First-principles data

1. dimerized Si(100)-(2×1) surface saturated with one H atom per dimer atom, reaction Hf(NEtMe)4 → Hf(NEtMe)3* + NEtMe* (opening one of the surface's Si-Si bonds; Hf(NEtMe)4 = tetrakis(ethylmethylamido)hafnium), surface cell area 1.18 nm², p = 10 Pa: transition-state theory on r²SCAN+rVV10 (remark: this method missed its lab check on sticking probabilities; crowded by its periodic images; with estimated vibrations) log10 A (s⁻¹), reaction from the adsorbed state, 250 °C 12.8, log10 of the rate constant from the adsorbed state in s⁻¹ at 250 °C 0.1
2. amorphous HfO₂ with 6.7 OH/nm², reaction BuNH2 → C4H10N* + H* (by N-H scission; BuNH2 = butylamine), surface cell area 1.19 nm², p = 10 Pa: transition-state theory on r²SCAN+rVV10 (remark: this method missed its lab check on sticking probabilities; a lower path may exist; one patch of a glass that a learned potential made; with estimated vibrations) log10 A (s⁻¹), reaction from the adsorbed state, 250 °C 12.8, log10 of the rate constant from the adsorbed state in s⁻¹ at 250 °C 1.6
3. amorphous Si3N4 with 4.3 NH2 and 4.3 NH per nm², reaction PhSH → SPh* + H* (by S-H scission, opening one of the surface's Si-N bonds; PhSH = benzenethiol), 1.16 nm² cell, gas at 10 Pa: transition-state theory on r²SCAN+rVV10 (remark: this method missed its lab check on sticking probabilities; a lower path may exist; its edge-sharing tetrahedra may be unusually reactive; one patch of a glass that a learned potential made; the slab has a lower form; with estimated vibrations) log10 A (s⁻¹), reaction from the adsorbed state, 250 °C 12.1, log10 of the rate constant from the adsorbed state in s⁻¹ at 250 °C 4.3
4. amorphous SiO₂ with 4.1 OH/nm², reaction O-H* + RuO4 → O-RuO3(OH)* at a full inhibitor layer of (dimethylamino)trimethylsilane (bound by SiMe3(NMe2) + H* → SiC3H9* + C2H7N; 2.8 per nm²), surface cell area 1.45 nm², p = 10 Pa: transition-state theory on r²SCAN+rVV10 (remark: not checked against measurements; one patch of a glass that a learned potential made; the slab has a lower form; with estimated vibrations) log10 A (s⁻¹), reaction from the adsorbed state, 250 °C 11.2, log10 of the rate constant from the adsorbed state in s⁻¹ at 250 °C -5.3